r2SCAN+rVV10 run on As1 La6 S3 Se2 in C2/m finished: real part of the dielectric constant at a wavelength of 633 nm = -0.13, imaginary permittivity ε″ at 633 nm = 1.9
r2SCAN run on Au1 Ga1 Mg1 Zn1 in R3m finished: real part of the dielectric constant at a wavelength of 633 nm = -10, imaginary permittivity ε″ at 633 nm = 16
r2SCAN run on Ga3 La2 Rh1 in Cm finished: real part of the dielectric constant at a wavelength of 633 nm = -1.6, imaginary permittivity ε″ at 633 nm = 19
r2SCAN run on B2 Ir2 Tb1 in Fddd finished: real part of the dielectric constant at a wavelength of 633 nm = 6.9, imaginary permittivity ε″ at 633 nm = 10
r2SCAN run on BaAg2Ga2 in P4/nmm finished: real part of the dielectric constant at a wavelength of 633 nm = -12, imaginary permittivity ε″ at 633 nm = 16
r2SCAN run on Nb4 Rh1 Ta3 in P4/mmm finished: real part of the dielectric constant at a wavelength of 633 nm = -12, imaginary permittivity ε″ at 633 nm = 23
r2SCAN run on Sc2Pd2Zn3 in C2/m finished: real part of the dielectric constant at a wavelength of 633 nm = -6.3, imaginary permittivity ε″ at 633 nm = 14
r2SCAN run on B1 Pd1 Rh2 Sc1 in P4/mmm finished: real part of the dielectric constant at a wavelength of 633 nm = 13, imaginary permittivity ε″ at 633 nm = 38
r2SCAN run on In2 Mg1 Rh1 in Cmcm finished: real part of the dielectric constant at a wavelength of 633 nm = -3.9, imaginary permittivity ε″ at 633 nm = 14
r2SCAN run on As2 Ca1 Cu1 Mn1 in I-4m2 finished: real part of the dielectric constant at a wavelength of 633 nm = 5.1, imaginary permittivity ε″ at 633 nm = 8.1
r2SCAN run on Ca2Pt2Ag in Immm finished: real part of the dielectric constant at a wavelength of 633 nm = -0.47, imaginary permittivity ε″ at 633 nm = 16
r2SCAN run on Ga4 Ir1 Y1 in Cmcm finished: real part of the dielectric constant at a wavelength of 633 nm = -1.6, imaginary permittivity ε″ at 633 nm = 24